[HSE06 on r2SCAN geometries] amorphous InGaZnO4, Zn atom (neighbours O at 1.89, 1.93 and 1.99 Å; nearest metal Ga at 2.91 Å; 2.24 Å from the defect) at an O vacancy (charge +1; the missing O was bonded to 2 In, 1 Ga and 1 Zn; nearest metals In at 2.0 Å, Zn at 2.2 Å, Ga at 2.3 Å, In at 2.8 Å and Zn at 3.2 Å) (remark: a learned potential made the glass; it may ionize in a larger cell; this form is never the stable one in HSE06): s-orbital spin population in the atom's PAW sphere = 0.015 electrons, p-orbital spin population in the atom's PAW sphere = 0.020 electrons, d component of the site-projected spin magnetisation (PAW sphere) = 0.009 electrons
[LAK on r2SCAN geometries] amorphous multicomponent oxide with In, Ga and Zn cations in a mole ratio of 1:3:6, Zn atom (neighbours O at 1.87, 1.91, 1.93 and 2.24 Å; nearest metal Zn at 2.94 Å; 4.67 Å from the defect) at an O vacancy (charge +1; the missing O was bonded to 2 Ga and 2 Zn; nearest metals Ga at 1.8 Å, Zn at 2.2 Å, Zn at 2.4 Å, Ga at 3.0 Å and Zn at 3.1 Å) (remark: a learned potential made the glass; it may ionize in a larger cell; this form is never the stable one in HSE06): s-orbital spin population in the atom's PAW sphere = 0.007 electrons, p-orbital spin population in the atom's PAW sphere = 0.005 electrons, d component of the site-projected spin magnetisation (PAW sphere) = 0.000 electrons
[LAK on r2SCAN geometries] amorphous In-Ga-Zn oxide (In:Ga:Zn = 2:1:3), In atom (neighbours O at 2.08, 2.13, 2.13, 2.15, 2.16 and 2.56 Å; nearest metal Zn at 2.99 Å; 4.53 Å from the defect) at an O vacancy holding one H (charge 0; as H on metal; the missing O was bonded to 1 In and 3 Zn; nearest metals Zn at 1.9 Å, Zn at 2.2 Å, In at 2.2 Å, Zn at 2.4 Å and Zn at 3.2 Å) (remark: a learned potential made the glass; it may ionize in a larger cell; this form is never the stable one in HSE06): s-orbital spin population in the atom's PAW sphere = 0.003 electrons, p-orbital spin population in the atom's PAW sphere = 0.003 electrons, d component of the site-projected spin magnetisation (PAW sphere) = 0.001 electrons
[HSE06 on r2SCAN geometries] amorphous multicomponent oxide with In, Ga and Zn cations in a mole ratio of 5:1:3, O atom (neighbours Zn at 2.08 Å (which has 4 O), In at 2.17 Å (4 O), In at 2.22 Å (5 O), In at 2.35 Å (5 O); 2.0 Å from the defect) at an O vacancy (charge +1; the missing O was bonded to 4 In; nearest metals In at 1.9 Å, In at 2.1 Å, In at 2.1 Å, In at 2.5 Å and Zn at 3.2 Å) (remark: a learned potential made the glass; the structure isn't a minimum in HSE06; it may ionize in a larger cell; this form is never the stable one in HSE06): s-orbital spin population in the atom's PAW sphere = 0.010 electrons, p-orbital spin population in the atom's PAW sphere = 0.050 electrons
[LAK on r2SCAN geometries] a-In-Zn-O (cation ratio In:Zn = 1:3), Zn atom (neighbours O at 1.92, 1.93 and 2.03 Å; nearest metal Zn at 2.59 Å; 1.8 Å from the defect) with the most spin in its sphere at an O vacancy (charge +1; the missing O was bonded to 2 In and 2 Zn; nearest metals Zn at 1.8 Å, Zn at 2.3 Å, In at 2.4 Å, In at 2.6 Å and Zn at 2.8 Å) (remark: a learned potential made the glass; it may ionize in a larger cell; this form is never the stable one in HSE06): s-orbital spin population in the atom's PAW sphere = 0.083 electrons, p-orbital spin population in the atom's PAW sphere = 0.067 electrons, d component of the site-projected spin magnetisation (PAW sphere) = -0.010 electrons
[LAK on r2SCAN geometries] amorphous multicomponent oxide with In, Ga and Zn cations in a mole ratio of 2:1:2, O atom (neighbours Ga at 1.87 Å (which has 5 O), Zn at 1.92 Å (4 O), Zn at 1.98 Å (5 O); 3.32 Å from the defect) at an O vacancy (charge +1; the missing O was bonded to 1 In and 3 Zn; nearest metals In at 2.2 Å, Zn at 2.2 Å, Zn at 2.3 Å, Zn at 2.5 Å and Zn at 3.7 Å) (remark: a learned potential made the glass; it may ionize in a larger cell; this form is never the stable one in HSE06): s-orbital spin population in the atom's PAW sphere = 0.005 electrons, p-orbital spin population in the atom's PAW sphere = 0.031 electrons
[HSE06 on r2SCAN geometries] amorphous multicomponent oxide with In, Ga and Zn cations in a mole ratio of 1:3:2, Ga atom (neighbours O at 1.84, 1.84 and 1.89 Å; H at 1.97 Å; nearest metal Ga at 2.85 Å; 1.79 Å from the defect) at an O vacancy holding one H (charge 0; as H on metal; the missing O was bonded to 3 Ga; nearest metals Ga at 1.8 Å, Ga at 1.8 Å, Ga at 2.0 Å, Ga at 3.5 Å and Zn at 3.5 Å) (remark: a learned potential made the glass; it may ionize in a larger cell; this form is never the stable one in HSE06): s-orbital spin population in the atom's PAW sphere = 0.035 electrons, p-orbital spin population in the atom's PAW sphere = 0.037 electrons, d component of the site-projected spin magnetisation (PAW sphere) = 0.015 electrons
[HSE06 on r2SCAN geometries] a-In-Zn-O (cation ratio In:Zn = 1:5), In atom (neighbours O at 2.08, 2.09, 2.09 and 2.11 Å; nearest metal Zn at 2.99 Å; 2.49 Å from the defect) at an O vacancy (charge +1; the missing O was bonded to 1 In and 4 Zn; nearest metals Zn at 2.0 Å, Zn at 2.0 Å, Zn at 2.0 Å, In at 2.5 Å and Zn at 2.7 Å) (remark: a learned potential made the glass; it may ionize in a larger cell; this form is never the stable one in HSE06): s-orbital spin population in the atom's PAW sphere = 0.004 electrons, p-orbital spin population in the atom's PAW sphere = 0.003 electrons, d component of the site-projected spin magnetisation (PAW sphere) = 0.003 electrons
[r2SCAN] a-In-Ga-O (cation ratio In:Ga = 1:5), O atom (neighbours Ga at 1.89 Å (which has 4 O), Ga at 2.02 Å (4 O), Ga at 2.10 Å (6 O), In at 2.26 Å (5 O); 2.62 Å from the defect) at an O vacancy (charge +1; the missing O was bonded to 1 In and 2 Ga; nearest metals Ga at 1.9 Å, In at 2.2 Å, Ga at 2.4 Å, Ga at 3.4 Å and Ga at 3.7 Å) (remark: a learned potential made the glass; this form is never the stable one in HSE06): s-orbital spin population in the atom's PAW sphere = 0.012 electrons, p-orbital spin population in the atom's PAW sphere = 0.075 electrons
[HSE06 on r2SCAN geometries] amorphous multicomponent oxide with In, Ga and Zn cations in a mole ratio of 1:2:1, H atom (no metal; nearest O at 2.42 and 2.93 Å; H at 0.748 Å) at an O vacancy holding two H (charge +1; as H2; the missing O was bonded to 1 In, 1 Ga and 1 Zn; nearest metals Ga at 2.0 Å, Zn at 2.0 Å, In at 2.9 Å, Ga at 3.1 Å and Ga at 3.2 Å) (remark: a learned potential made the glass; this form is never the stable one in HSE06): s-orbital spin population in the atom's PAW sphere = 0.001 electrons
[HSE06 on r2SCAN geometries] amorphous Ga2O3 (a-Ga2O3), Ga atom (neighbours O at 1.93, 1.94, 1.98, 2.03 and 2.12 Å; nearest metal Ga at 2.99 Å; 4.5 Å from the defect) at an O vacancy (charge +1; the missing O was bonded to 3 Ga; nearest metals Ga at 1.7 Å, Ga at 1.9 Å, Ga at 2.1 Å, Ga at 3.0 Å and Ga at 3.5 Å) (remark: a learned potential made the glass; this form is never the stable one in HSE06): s-orbital spin population in the atom's PAW sphere = 0.004 electrons, p-orbital spin population in the atom's PAW sphere = 0.005 electrons, d component of the site-projected spin magnetisation (PAW sphere) = 0.001 electrons
[LAK on r2SCAN geometries] amorphous multicomponent oxide with In, Ga and Zn cations in a mole ratio of 3:2:1, O atom (neighbours Ga at 1.85 Å (which has 3 O), Zn at 1.92 Å (4 O), In at 2.13 Å (5 O); 3.26 Å from the defect) at an O vacancy holding two H (charge +1; as H2; the missing O was bonded to 2 In, 1 Ga and 1 Zn; nearest metals Ga at 2.0 Å, Zn at 2.6 Å, In at 2.8 Å, In at 3.1 Å and In at 3.6 Å) (remark: a learned potential made the glass; it may ionize in a larger cell; this form is never the stable one in HSE06): s-orbital spin population in the atom's PAW sphere = 0.010 electrons, p-orbital spin population in the atom's PAW sphere = 0.057 electrons
[HSE06 on r2SCAN geometries] amorphous multicomponent oxide with In, Ga and Zn cations in a mole ratio of 2:3:1, In atom (neighbours O at 2.09, 2.12, 2.13, 2.21 and 2.48 Å; nearest metal Zn at 3.19 Å; 2.52 Å from the defect) at interstitial H (charge 0; as H on metal; nearest metals Zn at 1.8 Å, Ga at 2.2 Å, In at 2.5 Å, Ga at 3.2 Å and Ga at 3.4 Å) (remark: a learned potential made the glass; the structure isn't a minimum in HSE06; this form is never the stable one in HSE06): s-orbital spin population in the atom's PAW sphere = -0.005 electrons, p-orbital spin population in the atom's PAW sphere = -0.005 electrons, d component of the site-projected spin magnetisation (PAW sphere) = 0.000 electrons
[LAK on r2SCAN geometries] amorphous Ga-Zn oxide (Ga:Zn = 1:1), O atom (neighbours Ga at 1.85 Å (which has 4 O), Zn at 1.98 Å (4 O), Zn at 2.05 Å (5 O); H at 2.24 Å; 2.24 Å from the defect) at interstitial H (charge 0; as H on metal; nearest metals Zn at 1.7 Å, Zn at 1.9 Å, Ga at 3.1 Å, Zn at 3.4 Å and Ga at 3.6 Å) (remark: a learned potential made the glass; the structure isn't a minimum in HSE06; this form is never the stable one in HSE06): s-orbital spin population in the atom's PAW sphere = 0.008 electrons, p-orbital spin population in the atom's PAW sphere = 0.187 electrons
[r2SCAN] a-Ga-Zn-O (cation ratio Ga:Zn = 1:2), Ga atom (neighbours O at 1.89, 1.93 and 2.00 Å; nearest metal Zn at 3.09 Å; 2.67 Å from the defect) with the most spin in its sphere at an O vacancy holding one H (charge 0; as H on metal; the missing O was bonded to 1 Ga and 3 Zn; nearest metals Zn at 1.7 Å, Zn at 1.9 Å, Zn at 2.3 Å, Ga at 2.7 Å and Zn at 3.3 Å) (remark: a learned potential made the glass; this form is never the stable one in HSE06): s-orbital spin population in the atom's PAW sphere = 0.115 electrons, p-orbital spin population in the atom's PAW sphere = 0.060 electrons, d component of the site-projected spin magnetisation (PAW sphere) = 0.011 electrons
[r2SCAN] a-In-Zn-O (cation ratio In:Zn = 2:1), O atom (neighbours Zn at 2.01 Å (which has 4 O), In at 2.17 Å (6 O), In at 2.18 Å (5 O), In at 2.32 Å (6 O); 2.54 Å from the defect) at interstitial H (charge 0; as H on metal; nearest metals Zn at 1.7 Å, In at 2.3 Å, Zn at 2.4 Å, Zn at 2.6 Å and In at 3.2 Å) (remark: a learned potential made the glass; the structure isn't a minimum in HSE06; this form is never the stable one in HSE06): s-orbital spin population in the atom's PAW sphere = 0.004 electrons, p-orbital spin population in the atom's PAW sphere = 0.119 electrons
[r2SCAN] amorphous multicomponent oxide with In, Ga and Zn cations in a mole ratio of 1:1:4, O atom (neighbours Zn at 1.96 Å (which has 4 O), Zn at 2.01 Å (4 O), In at 2.10 Å (5 O), In at 2.23 Å (5 O); 2.5 Å from the defect) at interstitial H (charge 0; as H on metal; nearest metals Zn at 1.8 Å, Zn at 2.0 Å, In at 2.4 Å, Zn at 2.6 Å and In at 3.0 Å) (remark: a learned potential made the glass; the structure isn't a minimum in HSE06; this form is never the stable one in HSE06): s-orbital spin population in the atom's PAW sphere = 0.003 electrons, p-orbital spin population in the atom's PAW sphere = 0.058 electrons
[LAK on r2SCAN geometries] amorphous In-Ga-Zn oxide (In:Ga:Zn = 2:1:1), O atom (neighbours Zn at 2.00 Å (which has 4 O), Zn at 2.04 Å (4 O), In at 2.07 Å (4 O), In at 2.43 Å (5 O); 3.27 Å from the defect) at an O vacancy (charge +1; the missing O was bonded to 2 In and 2 Zn; nearest metals In at 2.1 Å, Zn at 2.2 Å, In at 2.3 Å, Zn at 2.5 Å and Zn at 3.5 Å) (remark: a learned potential made the glass; it may ionize in a larger cell; this form is never the stable one in HSE06): s-orbital spin population in the atom's PAW sphere = 0.005 electrons, p-orbital spin population in the atom's PAW sphere = 0.066 electrons
[LAK on r2SCAN geometries] amorphous multicomponent oxide with In, Ga and Zn cations in a mole ratio of 1:4:1, Ga atom (neighbours O at 1.81, 1.81 and 1.87 Å; nearest metal Ga at 3.14 Å; 1.75 Å from the defect) with the most spin in its sphere at an O vacancy (charge +1; the missing O was bonded to 3 Ga; nearest metals Ga at 1.7 Å, Ga at 2.1 Å, Ga at 2.4 Å, Ga at 3.4 Å and In at 3.6 Å) (remark: a learned potential made the glass; this form is never the stable one in HSE06): s-orbital spin population in the atom's PAW sphere = 0.053 electrons, p-orbital spin population in the atom's PAW sphere = 0.072 electrons, d component of the site-projected spin magnetisation (PAW sphere) = 0.009 electrons
[LAK on r2SCAN geometries] amorphous multicomponent oxide with In, Ga and Zn cations in a mole ratio of 4:2:3, In atom (neighbours O at 2.06, 2.14, 2.20 and 2.21 Å; nearest metal Ga at 2.97 Å; 1.89 Å from the defect) with the most spin in its sphere at an O vacancy (charge +1; the missing O was bonded to 1 In and 2 Ga; nearest metals Ga at 1.8 Å, In at 1.9 Å, Ga at 2.9 Å, In at 3.0 Å and Zn at 3.3 Å) (remark: a learned potential made the glass; this form is never the stable one in HSE06): s-orbital spin population in the atom's PAW sphere = 0.096 electrons, p-orbital spin population in the atom's PAW sphere = 0.081 electrons, d component of the site-projected spin magnetisation (PAW sphere) = 0.004 electrons
[HSE06 on r2SCAN geometries] amorphous multicomponent oxide with In, Ga and Zn cations in a mole ratio of 5:1:6, O atom (neighbours Zn at 1.96 Å (which has 4 O), In at 2.11 Å (6 O), Zn at 2.13 Å (5 O), In at 2.14 Å (4 O); 3.0 Å from the defect) at an O vacancy (charge +1; the missing O was bonded to 3 In and 1 Zn; nearest metals Zn at 1.8 Å, In at 2.3 Å, In at 2.5 Å, In at 2.8 Å and In at 2.9 Å) (remark: a learned potential made the glass; it may ionize in a larger cell; this form is never the stable one in HSE06): s-orbital spin population in the atom's PAW sphere = 0.008 electrons, p-orbital spin population in the atom's PAW sphere = 0.072 electrons
[LAK on r2SCAN geometries] amorphous In-Ga oxide (In:Ga = 3:1), H atom (neighbours Ga at 1.68 Å (which has 4 O), In at 1.88 Å (4 O); nearest O at 2.43 and 2.44 Å) at an O vacancy holding one H (charge 0; as H on metal; the missing O was bonded to 2 In and 1 Ga; nearest metals In at 2.0 Å, In at 2.1 Å, In at 3.4 Å, In at 3.5 Å and In at 3.7 Å) (remark: a learned potential made the glass; this form is never the stable one in HSE06): s-orbital spin population in the atom's PAW sphere = 0.003 electrons
[HSE06 on r2SCAN geometries] amorphous In-Zn oxide (In:Zn = 1:2), Zn atom (neighbours O at 1.90, 1.93, 1.99 and 2.14 Å; H at 1.70 Å; nearest metal Zn at 3.02 Å; 1.7 Å from the defect) at interstitial H (charge 0; as H on metal; nearest metals Zn at 1.7 Å, In at 2.0 Å, Zn at 2.3 Å, In at 2.8 Å and In at 2.9 Å) (remark: a learned potential made the glass; the structure isn't a minimum in HSE06; this form is never the stable one in HSE06): s-orbital spin population in the atom's PAW sphere = -0.013 electrons, p-orbital spin population in the atom's PAW sphere = -0.009 electrons, d component of the site-projected spin magnetisation (PAW sphere) = 0.079 electrons
[LAK on r2SCAN geometries] amorphous multicomponent oxide with In, Ga and Zn cations in a mole ratio of 1:1:2, O atom (neighbours Zn at 1.95 Å (which has 4 O), Zn at 2.02 Å (5 O), Zn at 2.11 Å (3 O), In at 2.36 Å (6 O); 3.53 Å from the defect) at an O vacancy holding one H (charge 0; as H on metal; the missing O was bonded to 1 Ga and 2 Zn; nearest metals Ga at 1.8 Å, Zn at 2.1 Å, Zn at 2.7 Å, Zn at 2.8 Å and Zn at 3.7 Å) (remark: a learned potential made the glass; it may ionize in a larger cell; this form is never the stable one in HSE06): s-orbital spin population in the atom's PAW sphere = 0.011 electrons, p-orbital spin population in the atom's PAW sphere = 0.055 electrons
[HSE06 on r2SCAN geometries] a-In-Zn-O (cation ratio In:Zn = 5:1), In atom (neighbours O at 2.10, 2.12, 2.22, 2.23, 2.31 and 2.46 Å; nearest metal Zn at 3.14 Å; 4.61 Å from the defect) at interstitial H (charge 0; as H on metal; nearest metals Zn at 1.9 Å, Zn at 2.8 Å, Zn at 3.0 Å, In at 3.0 Å and In at 3.1 Å) (remark: a learned potential made the glass; this form is never the stable one in HSE06): s-orbital spin population in the atom's PAW sphere = 0.001 electrons, p-orbital spin population in the atom's PAW sphere = 0.003 electrons, d component of the site-projected spin magnetisation (PAW sphere) = 0.002 electrons
[LAK on r2SCAN geometries] amorphous In-Ga oxide (In:Ga = 1:1), In atom (neighbours O at 2.09, 2.11, 2.11, 2.19 and 2.34 Å; nearest metal In at 3.05 Å; 2.17 Å from the defect) at an O vacancy (charge +1; the missing O was bonded to 2 In and 1 Ga; nearest metals Ga at 2.0 Å, In at 2.1 Å, In at 2.2 Å, Ga at 3.7 Å and In at 3.7 Å) (remark: a learned potential made the glass; this form is never the stable one in HSE06): s-orbital spin population in the atom's PAW sphere = 0.016 electrons, p-orbital spin population in the atom's PAW sphere = 0.014 electrons, d component of the site-projected spin magnetisation (PAW sphere) = 0.006 electrons
[LAK on r2SCAN geometries] a-In-Ga-O (cation ratio In:Ga = 1:2), H atom (neighbours Ga at 1.61 Å (which has 4 O), In at 2.11 Å (3 O); nearest O at 2.44 and 2.56 Å) at an O vacancy holding one H (charge 0; as H on metal; the missing O was bonded to 1 In and 3 Ga; nearest metals Ga at 2.1 Å, In at 2.1 Å, Ga at 2.3 Å, Ga at 2.4 Å and Ga at 3.3 Å) (remark: a learned potential made the glass; this form is never the stable one in HSE06): s-orbital spin population in the atom's PAW sphere = 0.013 electrons